Calculated properties

According to PBEsol on HSE06 geometries, palladium replacing tin in rutile SnO₂ (charge -1, spin 1/2, about C2h symmetry, nucleus: Sn with 6 O at 2.05 to 2.08 Å, 3.69 Å from the atom with the most spin, mean of 4 alike) (remark: the isotropic part lacks core polarization) has an isotropic ¹¹⁹Sn hyperfine coupling a of -217 MHz and an axial ¹¹⁹Sn hyperfine coupling b (A∥ = a + 2b) of -1.81 MHz.